Simulation summary

Formula & Symmetry & Case & Functional & Result & lab value \\
\hline
BaNb2V2O10 & R-3m & - & DFT (r2SCAN) & density 4.06 g/cm³; energy above competing phases 716 meV/atom; cohesive energy 5.72 eV/atom; states at Fermi level 0.11 per eV per atom & - \\
PtPaP & P63/mmc, #194 & - & DFT (PBEsol) & density 13.66 g/cm³; states at Fermi level 0.47 per eV per atom & - \\
Mo2C & P63/mmc, #194 & - & DFT (r2SCAN) & density 8.59 g/cm³; cohesive energy 6.02 eV/atom; states at Fermi level 0.649 per eV per atom & Mo2C (phase not stated): density = 9.18 g/cm³ (pycnometry); Mo2C (β, hexagonal, P63/mmc): cohesive energy = 7.18 eV per atom (atomization energy from thermochemical data at 298 K) \\
Li3MgPt2Ge2 & R3m & - & DFT (PBEsol) & density 8.55 g/cm³; states at Fermi level 0.32 per eV per atom & - \\
HgAg2O2 & C2/c, #15 & - & DFT (r2SCAN) & density 8.25 g/cm³; energy above competing phases 45 meV/atom; cohesive energy 2.60 eV/atom & - \\
TlLa3N & Pm-3m, #221 & - & r2SCAN+rVV10 & density 7.91 g/cm³; energy above competing phases -112 meV/atom; cohesive energy 4.99 eV/atom; states at Fermi level 0.44 per eV per atom & - \\
TaTlO3 & Pm-3m, #221 & - & r2SCAN+rVV10 & density 10.97 g/cm³; energy above competing phases 75 meV/atom; cohesive energy 6.29 eV/atom & - \\
BaSbS3 & P21/c, #14 & - & DFT (r2SCAN) & density 3.84 g/cm³; energy above competing phases 109 meV/atom; cohesive energy 3.80 eV/atom & - \\
SnGeBrF3 & P21, #4 & - & r2SCAN+rVV10 & density 4.36 g/cm³; cohesive energy 3.87 eV/atom & - \\
Bi4O7 & Pnma, #62 & - & r2SCAN+rVV10 & density 9.44 g/cm³; energy above competing phases 23 meV/atom; cohesive energy 3.98 eV/atom & - \\
TlSmSe2 & R-3m & - & r2SCAN+rVV10 & density 7.16 g/cm³; energy above competing phases -49 meV/atom & TlSmSe2 (monoclinic): density = 6.94 g/cm³ (X-ray) \\
Na3AsS3 & R3c, #161 & - & DFT (r2SCAN) & density 2.57 g/cm³; energy above competing phases 13 meV/atom; cohesive energy 3.14 eV/atom & Na3AsS3 (P213): density = 2.47 g/cm³ \\
PtTe2 & P-3m1 & - & vdW-DF-cx & density 10.18 g/cm³; states at Fermi level 0.46 per eV per atom & density = 9.8 g/cm³ (CdI2 type, single crystal, slightly Pt-deficient, trace S, hydrostatic weighing) \\
wurtzite GaN & - & - & r2SCAN+rVV10 & density 6.15 g/cm³; cohesive energy 4.63 eV/atom & density = 6.1 g/cm³ (wurtzite, 300 K), cohesive energy = 206 kcal/mol \\
Ni2CsSb2 & C2/m, #12 & - & DFT (r2SCAN) & density 5.97 g/cm³; energy above competing phases 42 meV/atom; cohesive energy 3.32 eV/atom; states at Fermi level 0.40 per eV per atom & - \\
RhH2 & Fm-3m, #225 & - & DFT (r2SCAN) & density 8.60 g/cm³; energy above competing phases 23 meV/atom; cohesive energy 3.36 eV/atom; states at Fermi level 0.24 per eV per atom & - \\
Pd2SnSb & P-6m2 & - & DFT (PBEsol) & density 9.47 g/cm³; states at Fermi level 0.43 per eV per atom & - \\
NdPaO4 & I41/amd & - & DFT (r2SCAN) & density 8.91 g/cm³; energy above competing phases 23 meV/atom & - \\
CaP2O6 & P41212, #92 & non-spin-polarized & DFT (r2SCAN) & density 2.54 g/cm³; cohesive energy 5.57 eV/atom & CaP2O6 (phase not stated): density = 2.82 g/cm³ (298 K) \\
MgAl2S4 & I-4 & - & r2SCAN+rVV10 & density 2.25 g/cm³; energy above competing phases 22 meV/atom; cohesive energy 4.48 eV/atom & - \\
BaBr2Cl & C2/m, #12 & - & r2SCAN+rVV10 & density 4.21 g/cm³; energy above competing phases 69 meV/atom; cohesive energy 3.68 eV/atom & - \\
CsCl-type ZnY & - & - & DFT (r2SCAN) & density 5.65 g/cm³; energy above competing phases -22 meV/atom; cohesive energy 3.18 eV/atom; states at Fermi level 0.95 per eV per atom & - \\
Ba2O3H3I & P-62m, #189 & - & r2SCAN+rVV10 & density 4.86 g/cm³; cohesive energy 4.41 eV/atom & - \\
CeK2F6 & P-62m, #189 & - & DFT (r2SCAN) & density 4.04 g/cm³; energy above competing phases -15 meV/atom; cohesive energy 4.86 eV/atom & - \\
MnNi3O4 & R-3m, #166 & - & r2SCAN+U & density 6.41 g/cm³; energy above competing phases 11 meV/atom & - \\
TaZr2YO8 & Fmm2, #42 & - & DFT (r2SCAN) & density 6.80 g/cm³; cohesive energy 7.46 eV/atom & - \\
ZnNi2La2 & Immm, #71 & - & DFT (r2SCAN) & density 7.52 g/cm³; energy above competing phases 2 meV/atom; cohesive energy 4.05 eV/atom; states at Fermi level 0.77 per eV per atom & - \\
GaSbO4 & P-421m, #113 & - & DFT (r2SCAN) & density 6.57 g/cm³; cohesive energy 4.59 eV/atom & GaSbO4 (tetragonal, P42/mnm): density = 6.57 g/cm³ \\
Ir3CaB4 & P63/m, #176 & - & DFT (PBEsol) & density 12.56 g/cm³; states at Fermi level 0.26 per eV per atom & - \\
SnCoScLi & F-43m, #216 & - & DFT (r2SCAN) & density 5.97 g/cm³; cohesive energy 3.80 eV/atom; states at Fermi level 0.656 per eV per atom & - \\
Li2IrSn & F-43m & - & DFT (r2SCAN) & density 8.88 g/cm³; energy above competing phases -31 meV/atom; states at Fermi level 0.37 per eV per atom & - \\
Sr2O4H2 & C2/m, #12 & - & r2SCAN+rVV10 & density 3.90 g/cm³; energy above competing phases 24 meV/atom; cohesive energy 4.54 eV/atom & - \\